{"compound": "CuPdCa2P2", "space_group": "P-6m2", "system": "biaxial ε∥ = +2%, (0001) plane", "method": "DFT (LDA)", "volume [Å³/atom]": 18.7}
{"compound": "Pb4Zn4S7Se", "space_group": "P3m1", "method": "DFT (r2SCAN)", "calculated band gap [eV]": 0.00}